| Formula | Symmetry | Functional | Intrinsic resistivity at 300 K [μΩ cm] |
|---|---|---|---|
| LaAuSb2 | P4/nmm | DFT (r2SCAN) | 45.8 |